Computed values

Calculations on the reaction NH2* + O* → NH* + OH* on Mo(110) with r2SCAN+rVV10//rev-vdW-DF2 (remark: the same calculation in rev-vdW-DF2 missed its lab check) yield an ETS − EIS, with the reactants adsorbed separately as the initial state of 1.00 eV.
With rev-vdW-DF2, we obtain for NH3* + Cl* → NH2* + HCl* on γ-TiAl(110) (Al termination) (remark: this method missed its lab check; a lower minimum lies just before the saddle) an ETS − EIS, with the reactants adsorbed separately as the initial state of 1.43 eV.
Calculations on RuCl2(CO)3* + BH2* → RuCl(CO)3* + BH2Cl* on Ru(0001) with RPBE//rev-vdW-DF2 (remark: only an estimate, as no saddle converged) yield an ETS − EIS, with the reactants adsorbed separately as the initial state of 0.59 eV.
Calculations on the reaction Ir(MeCp)(chd)* + O* → Ir(chd)* + cyclo[C(CH3)(O)CHCHCHCH]* on Ir(211) (chd: 1,3-cyclohexadiene) with optB88-vdW//rev-vdW-DF2 (remark: the same calculation in rev-vdW-DF2 missed its lab check; the saddle is only one stage's, and another may be higher; a much lower path may exist; DFT didn't follow the whole path) yield an ETS − EIS, with the reactants adsorbed separately as the initial state of 3.62 eV.
Calculations on the reaction Rh(acac)(CO)2* + O* → Rh(CH3C(O)CHC(CH2)O)(CO)2* + OH* on Rh(211) (acac: acetylacetonate) with optB88-vdW//rev-vdW-DF2 (remark: the same calculation in rev-vdW-DF2 missed its lab check) yield an ETS − EIS, with the reactants adsorbed separately as the initial state of 1.42 eV.
Calculations on the reaction Mo(N(CH3)2)* + H* → Mo* + HN(CH3)2* on Si-terminated hexagonal MoSi2(10-11) with RPBE//rev-vdW-DF2 (remark: the saddle is only one stage's, and another may be higher; DFT didn't follow the whole path) yield an ETS − EIS, with the reactants adsorbed separately as the initial state of 1.90 eV.
Calculations on the reaction H2* + Br* → HBr* + H* on Si-terminated tetragonal WSi2(112) with optB88-vdW//rev-vdW-DF2 (remark: the same calculation in rev-vdW-DF2 missed its lab check) yield an ETS − EIS, with the reactants adsorbed separately as the initial state of 1.10 eV.